1. TiPdCoGa [F-43m]: MACE-MPA-0 (machine-learned potential) heat of formation -0.53 eV per atom